Calculated properties

Q: What does r2SCAN on HSE06 geometries give for a defect pair of an arsenic atom occupying a silicon lattice site and a nitrogen atom occupying an oxygen lattice site in alpha-quartz silica (charge +1, spin 1/2, about C1 symmetry, nucleus: O with 1 Si at 1.67 Å and 1 As at 1.68 Å, 2.75 Å from the atom with the most spin) (remark: in a test radical the isotropic part was over 25% off the all-electron value)?
A: The ¹⁷O hyperfine coupling (Axx + Ayy + Azz)/3 is -10.9 MHz and the axial component of the ¹⁷O hyperfine tensor, (A∥ − A_iso)/2 is -5.87 MHz.

Q: What does HSE06 give for a nitrogen atom occupying an oxygen lattice site in hafnium oxide (#29) (charge +2, spin 1/2, on the O site with 3 Hf at a mean 2.10 Å, about C1 symmetry, nucleus: O with 4 Hf at 2.13 to 2.28 Å, 2.49 Å from the atom with the most spin) (remark: the electron may be partly the host's own)?
A: The ¹⁷O hyperfine coupling (Axx + Ayy + Azz)/3 is -5.76 MHz, the axial component of the ¹⁷O hyperfine tensor, (A∥ − A_iso)/2 is -2.64 MHz, the nuclear quadrupole coupling constant of ¹⁷O is -1.48 MHz, the quadrupolar asymmetry parameter ηQ is 0.64, the integrated spin magnetization in the atom's Voronoi volume is 0.013 electrons and the s-projected spin magnetization within the atom's PAW sphere is 0.001 electrons.

Q: What does DD-PBE0 on HSE06 geometries give for a copper atom occupying an aluminum lattice site in alpha-alumina (#167) (charge -1, spin 1/2, about C1 symmetry, nucleus: O with 3 Al at 1.80 to 1.92 Å and 1 Cu at 2.16 Å, 2.16 Å from the atom with the most spin)?
A: The ¹⁷O hyperfine coupling (Axx + Ayy + Azz)/3 is -7.05 MHz, the axial component of the ¹⁷O hyperfine tensor, (A∥ − A_iso)/2 is -3.34 MHz, the nuclear quadrupole coupling constant of ¹⁷O is 2.62 MHz and the integrated spin magnetization in the atom's Voronoi volume is 0.012 electrons.

Task: estimate the DD-PBE0 on HSE06 geometries result for C on O's site next to a vacancy of O in monoclinic ZrO2 (P21/c) (charge -1, spin 1/2, on the O site with 4 Zr at a mean 2.21 Å and the O site with 3 Zr at a mean 2.09 Å, about C1 symmetry, nucleus: O with 3 Zr at 2.04 to 2.16 Å, 3.79 Å from the atom with the most spin).
Answer: ¹⁷O hyperfine coupling (Axx + Ayy + Azz)/3 -5.67 MHz, axial component of the ¹⁷O hyperfine tensor, (A∥ − A_iso)/2 -1.60 MHz, nuclear quadrupole coupling constant of ¹⁷O 0.90 MHz and integrated spin magnetization in the atom's Voronoi volume 0.031 electrons